[HSE06] indium thallium fluoride InTlF6 [P3]: calculated electronic band gap = 4.36 eV
[WC] BaAgInGa2 intermetallic [Imm2]: calculated electronic band gap = 0.00 eV
[WC] Cd3PbSe2Te2 [Fmm2]: calculated electronic band gap = 1.03 eV
[HSE06] V11Ir intermetallic [Immm]: calculated electronic band gap = 0.00 eV